First-principles data

LiGeSe2 in P-1, #2 was studied in r²SCAN, where its K/μ equals 1.77, its speed of longitudinal sound waves equals 3.05 km s⁻¹, its shear wave velocity equals 1.73 km s⁻¹, its average speed of sound equals 1.93 km s⁻¹, its Debye temperature equals 199 K and its minimum lattice contribution to the thermal conductivity equals 0.44 W/mK. Sc3Zr3In intermetallic in P63/m, #176 was studied in r²SCAN (remark: metallic, and in good metals electrons carry most of the heat), where its K/μ equals 2.46, its speed of longitudinal sound waves equals 4.66 km s⁻¹, its shear wave velocity equals 2.39 km s⁻¹, its average speed of sound equals 2.68 km s⁻¹, its Debye temperature equals 278 K and its minimum lattice contribution to the thermal conductivity equals 0.64 W/mK. HfFe4Ge6 (hafnium iron germanide) in I-42m, #121 was studied in r²SCAN, where its K/μ equals 1.36, its speed of longitudinal sound waves equals 5.34 km s⁻¹, its shear wave velocity equals 3.25 km s⁻¹, its average speed of sound equals 3.59 km s⁻¹, its Debye temperature equals 437 K and its minimum lattice contribution to the thermal conductivity equals 1.1 W/mK. keutschite (AgCu2AsS4) was studied in r²SCAN, where its K/μ equals 2.98, its speed of longitudinal sound waves equals 4.79 km s⁻¹, its shear wave velocity equals 2.31 km s⁻¹, its average speed of sound equals 2.59 km s⁻¹, its Debye temperature equals 287 K and its minimum lattice contribution to the thermal conductivity equals 0.72 W/mK.